DFT results

NiCo2Fe in Cmme; hybrid DFT (HSE06); calculated band gap Eg: 0.00 eV
NiCuO2 in C2/m; r²SCAN+U; calculated band gap Eg: 1.15 eV [experiment: NiCuO2 (phase not stated): band gap 2.4 eV (sol-gel film on p-Si)]
PuAg2Cs3Cl9 in P-3m1; r²SCAN+U; calculated band gap Eg: 0.00 eV
HoPr2K3Se6 in C2/m; hybrid DFT (HSE06) (remark: 4f levels left out); calculated band gap Eg: 2.65 eV
K3FeNp2O9 in P-3m1; DFT (r2SCAN); calculated band gap Eg: 1.76 eV
Rh2NiNa2S6 in C2/m; hybrid DFT (HSE06); calculated band gap Eg: 1.39 eV
C7H16ClNO4 in P21; hybrid DFT (HSE06); calculated band gap Eg: 7.25 eV
FeBi2O6 in P321; hybrid DFT (HSE06); calculated band gap Eg: 0.00 eV
CuAmOS in P4/nmm; hybrid DFT (HSE06); calculated band gap Eg: 1.30 eV
Ce2BaSi2S8 in Cc; hybrid DFT (HSE06); calculated band gap Eg: 3.76 eV
C13H10O4S2 in P21/m; hybrid DFT (HSE06); calculated band gap Eg: 3.06 eV
Y2NiPtO6 in P21/c; hybrid DFT (HSE06); calculated band gap Eg: 3.49 eV
(NH3OH)C3H2O2N9 in P1; hybrid DFT (HSE06); calculated band gap Eg: 2.11 eV
RuNb2Ta in P4/mmm; DFT (r2SCAN); calculated band gap Eg: 0.00 eV
Ga6Fe6Mn in Immm; DFT (r2SCAN); calculated band gap Eg: 0.00 eV
VMnLi2F6 in R3; hybrid DFT (HSE06); calculated band gap Eg: 3.65 eV
In3MgK3Br8 in R-3m; hybrid DFT (HSE06); calculated band gap Eg: 3.62 eV
AuAt in C2/m; hybrid DFT (HSE06); calculated band gap Eg: 1.10 eV
Tl3Dy3PaS8 in R-3m; hybrid DFT (HSE06) (remark: 4f levels left out); calculated band gap Eg: 1.89 eV
MnErO3 in Pnma; r²SCAN+U (remark: 4f levels left out); calculated band gap Eg: 0.55 eV [experiment: MnErO3 (hexagonal, P63cm): band gap 1.6 eV (approximate value)]
V3MnS6 in P6322; hybrid DFT (HSE06); calculated band gap Eg: 0.55 eV
HgTlICl2 in P21/m; hybrid DFT (HSE06); calculated band gap Eg: 3.40 eV
FrCr5Se8 in C2/m; hybrid DFT (HSE06); calculated band gap Eg: 0.89 eV
Ca3Nb4O12F2 in R-3m; hybrid DFT (HSE06); calculated band gap Eg: 4.21 eV